DFT results

Task: estimate the rVV10 result for C4F12P2 (#2) (at a pressure of 0.5 GPa).
Answer: softest optical mode frequency at q = 0 (negative if unstable) 29.45 cm⁻¹

Task: estimate the DFT (r2SCAN) result for AlB2N3 (#186).
Answer: softest optical mode frequency at q = 0 (negative if unstable) 130.0 cm⁻¹, average lattice thermal conductivity at 300 K 87.11 W m⁻¹ K⁻¹, lattice thermal conductivity κ⊥ (normal to c) at 300 K 100.5 W m⁻¹ K⁻¹, κL along the c axis at 300 K 60.34 W m⁻¹ K⁻¹ and mean κ_lat of the monoisotopic crystal at T = 300 K 92.08 W m⁻¹ K⁻¹

Task: estimate the PET-OMat-S+D3(BJ) (machine-learned potential) result for HfS2 (#166) (at a pressure of 1 GPa).
Answer: softest optical mode frequency at q = 0 (negative if unstable) 146.5 cm⁻¹

Task: estimate the DFT (PBEsol) result for β-Cu3Ti (uniaxial [010] strain of -1%).
Answer: softest optical mode frequency at q = 0 (negative if unstable) 118.9 cm⁻¹

Q: What does hybrid DFT (HSE06) give for Al3Fe2 (#164) (keeping the Fe2Ga3 lattice)?
A: The softest optical mode frequency at q = 0 (negative if unstable) is 20.81 cm⁻¹.

Task: estimate the rVV10 result for SnHfSe2Te2 (#12) ((100) plane strained biaxially by -1%).
Answer: softest optical mode frequency at q = 0 (negative if unstable) 23.66 cm⁻¹

Q: What does MACE-MPA-0 (machine-learned potential) give for Cu4Ti3Si2 (#189)?
A: The softest optical mode frequency at q = 0 (negative if unstable) is 120.0 cm⁻¹.

Q: What does HSE03 give for Al6CuRu (#225)?
A: The softest optical mode frequency at q = 0 (negative if unstable) is 103.7 cm⁻¹.